Calculated properties

Q: What does transition-state theory with Eckart tunneling on CCSD(T)//ωB97X-D3(BJ) give for the ligand redistribution WH(O)2Cl(g) + SiH4(g) → WH2(O)2(g) + SiH3Cl(g) (remark: not checked against measurements; its basis overbinds saddles with such heavy atoms, so the barrier is probably too low)?
A: The log10 k at 100 °C (high-pressure limit, k in cm³ molecule⁻¹ s⁻¹) is -27.7, the log10 k at 200 °C (high-pressure limit, k in cm³ molecule⁻¹ s⁻¹) is -24.7, the log10 k at 300 °C (high-pressure limit, k in cm³ molecule⁻¹ s⁻¹) is -22.7 and the log10 k at 400 °C (high-pressure limit, k in cm³ molecule⁻¹ s⁻¹) is -21.3.

Q: What does r2SCAN on r2SCAN+rVV10 geometries give for intact adsorbed SiMe(OMe)3 on clean Cu(111) (coverage 1.14 per nm²)?
A: The work function Φ of the adsorbate/substrate system is 3.47 eV.